{"formula": "a-InGaZnO4 model prepared by cooling at 270 K/ps", "case": "O atom (of those within 4 Å) whose 1s level changes most at an O vacancy (charge +2)", "xc": "HSE06 on r²SCAN geometries", "remark": "such values missed their lab check; a learned potential made the glass; some sites aren't minima in HSE06; some sites include a lasting rearrangement of the glass", "average magnitude of C_Q = e²qQ/h for ¹⁷O over the 6 sites with a bonding environment of 1 In and 2 Ga [MHz]": 5.80, "size of the quadrupole coupling C_Q of ¹⁷O (mean over the 5 sites where it's bonded to 1 In, 1 Ga and 2 Zn) [MHz]": 3.17}
{"formula": "amorphous In-Zn-O with In:Zn = 1:5", "case": "hydroxyl's O at interstitial H (charge +1)", "xc": "HSE06 on r²SCAN geometries", "remark": "such values missed their lab check; a learned potential made the glass; most sites include a lasting rearrangement of the glass", "mean magnitude of the ¹⁷O quadrupolar coupling constant C_Q over 8 sites [MHz]": 5.80, "min abs(C_Q) of ¹⁷O over 8 sites [MHz]": 3.23, "upper end of the range of ¹⁷O C_Q magnitudes across 8 sites [MHz]": 6.94, "1σ width of the distribution of oxygen-17 quadrupolar coupling (C_Q) magnitudes over 8 sites [MHz]": 1.25}
{"formula": "amorphous mixed oxide of indium, gallium and zinc in the atomic proportions 3:1:2", "case": "O atom (of those within 4 Å) whose 1s level changes most at an O vacancy (charge +2)", "xc": "LAK on r²SCAN geometries", "remark": "such values missed their lab check; a learned potential made the glass; some sites include a lasting rearrangement of the glass", "mean magnitude of the ¹⁷O quadrupolar coupling constant C_Q over 21 sites [MHz]": 3.49, "min abs(C_Q) of ¹⁷O over 21 sites [MHz]": 1.86, "upper end of the range of ¹⁷O C_Q magnitudes across 21 sites [MHz]": 5.76, "1σ width of the distribution of oxygen-17 quadrupolar coupling (C_Q) magnitudes over 21 sites [MHz]": 1.14, "size of the quadrupole coupling C_Q of ¹⁷O (mean over the 3 sites where it's bonded to 2 In, 1 Ga and 1 Zn) [MHz]": 3.04, "average magnitude of C_Q = e²qQ/h for ¹⁷O over the 3 sites with a bonding environment of 2 In and 2 Zn [MHz]": 2.64}
{"formula": "amorphous mixed oxide of indium, gallium and zinc in the atomic proportions 4:1:1", "case": "hydroxyl's O at interstitial H (charge -1; with two electrons trapped on metals)", "xc": "LAK on r²SCAN geometries", "remark": "such values missed their lab check; a learned potential made the glass; some sites may ionize in a larger cell; some sites aren't minima in HSE06; some sites include a lasting rearrangement of the glass; most sites are probably less stable than at charge +1", "mean magnitude of the ¹⁷O quadrupolar coupling constant C_Q over 16 sites [MHz]": 5.65, "min abs(C_Q) of ¹⁷O over 16 sites [MHz]": 3.08, "upper end of the range of ¹⁷O C_Q magnitudes across 16 sites [MHz]": 7.46, "1σ width of the distribution of oxygen-17 quadrupolar coupling (C_Q) magnitudes over 16 sites [MHz]": 1.23, "size of the quadrupole coupling C_Q of ¹⁷O (mean over the 3 sites where it's bonded to 2 In) [MHz]": 5.43, "average magnitude of C_Q = e²qQ/h for ¹⁷O over the 3 sites with a bonding environment of 2 In and 1 Zn [MHz]": 4.33}
{"formula": "amorphous In-Ga-O with In:Ga = 1:2", "case": "O atom (of those within 4 Å) whose 1s level changes most at an O vacancy holding one H (charge -1; with two electrons trapped on metals)", "xc": "HSE06 on r²SCAN geometries", "remark": "such values missed their lab check; a learned potential made the glass; some sites may ionize in a larger cell; most sites are probably less stable than at charge +1", "mean magnitude of the ¹⁷O quadrupolar coupling constant C_Q over 5 sites [MHz]": 4.86, "min abs(C_Q) of ¹⁷O over 5 sites [MHz]": 2.78, "upper end of the range of ¹⁷O C_Q magnitudes across 5 sites [MHz]": 6.45, "1σ width of the distribution of oxygen-17 quadrupolar coupling (C_Q) magnitudes over 5 sites [MHz]": 1.45}
{"formula": "amorphous mixed oxide of indium, gallium and zinc in the atomic proportions 3:2:1", "case": "hydroxyl's O at interstitial H (charge -1; with two electrons trapped on metals)", "xc": "r2SCAN", "remark": "such values missed their lab check; a learned potential made the glass; some sites may ionize in a larger cell; some sites include a lasting rearrangement of the glass; most sites are probably less stable than at charge +1", "mean magnitude of the ¹⁷O quadrupolar coupling constant C_Q over 8 sites [MHz]": 5.56, "min abs(C_Q) of ¹⁷O over 8 sites [MHz]": 4.27, "upper end of the range of ¹⁷O C_Q magnitudes across 8 sites [MHz]": 6.38, "1σ width of the distribution of oxygen-17 quadrupolar coupling (C_Q) magnitudes over 8 sites [MHz]": 0.84}
{"formula": "amorphous mixed oxide of indium, gallium and zinc in the atomic proportions 4:2:3", "case": "hydroxyl's O at interstitial H (charge -1; with two electrons trapped on metals)", "xc": "HSE06 on r²SCAN geometries", "remark": "such values missed their lab check; a learned potential made the glass; most sites may ionize in a larger cell; some sites include a lasting rearrangement of the glass; most sites are probably less stable than at charge +1", "average magnitude of C_Q = e²qQ/h for ¹⁷O over the 5 sites with a bonding environment of 2 In and 1 Zn [MHz]": 5.11, "size of the quadrupole coupling C_Q of ¹⁷O (mean over the 3 sites where it's bonded to 3 In) [MHz]": 5.09, "average magnitude of C_Q = e²qQ/h for ¹⁷O over the 4 sites with a bonding environment of 1 In and 2 Zn [MHz]": 5.28}
{"formula": "amorphous mixed oxide of indium, gallium and zinc in the atomic proportions 1:3:2", "case": "O atom (of those within 4 Å) whose 1s level changes most at an O vacancy holding one H (charge +1)", "xc": "HSE06 on r²SCAN geometries", "remark": "such values missed their lab check; a learned potential made the glass", "mean magnitude of the ¹⁷O quadrupolar coupling constant C_Q over 17 sites [MHz]": 4.17, "min abs(C_Q) of ¹⁷O over 17 sites [MHz]": 1.38, "upper end of the range of ¹⁷O C_Q magnitudes across 17 sites [MHz]": 6.61, "1σ width of the distribution of oxygen-17 quadrupolar coupling (C_Q) magnitudes over 17 sites [MHz]": 1.55, "average magnitude of C_Q = e²qQ/h for ¹⁷O over the 5 sites with a bonding environment of 2 Ga and 1 Zn [MHz]": 5.11, "size of the quadrupole coupling C_Q of ¹⁷O (mean over the 3 sites where it's bonded to 3 Ga) [MHz]": 5.18}
{"formula": "amorphous Ga-Zn-O with Ga:Zn = 2:1", "case": "O atom (of those within 4 Å) whose 1s level changes most at an O vacancy (charge 0)", "xc": "r2SCAN", "remark": "such values missed their lab check; a learned potential made the glass; some sites include a lasting rearrangement of the glass", "mean magnitude of the ¹⁷O quadrupolar coupling constant C_Q over 6 sites [MHz]": 4.87, "min abs(C_Q) of ¹⁷O over 6 sites [MHz]": 3.72, "upper end of the range of ¹⁷O C_Q magnitudes across 6 sites [MHz]": 6.00, "1σ width of the distribution of oxygen-17 quadrupolar coupling (C_Q) magnitudes over 6 sites [MHz]": 0.74}
{"formula": "amorphous In-Ga-O with In:Ga = 3:1", "case": "O atom (of those within 4 Å) whose 1s level changes most at an O vacancy holding one H (charge +1)", "xc": "HSE06 on r²SCAN geometries", "remark": "such values missed their lab check; a learned potential made the glass; some sites include a lasting rearrangement of the glass", "mean magnitude of the ¹⁷O quadrupolar coupling constant C_Q over 12 sites [MHz]": 3.92, "min abs(C_Q) of ¹⁷O over 12 sites [MHz]": 1.63, "upper end of the range of ¹⁷O C_Q magnitudes across 12 sites [MHz]": 7.08, "1σ width of the distribution of oxygen-17 quadrupolar coupling (C_Q) magnitudes over 12 sites [MHz]": 1.64, "average magnitude of C_Q = e²qQ/h for ¹⁷O over the 3 sites with a bonding environment of 2 In and 1 Ga [MHz]": 4.59, "size of the quadrupole coupling C_Q of ¹⁷O (mean over the 4 sites where it's bonded to 4 In) [MHz]": 2.81}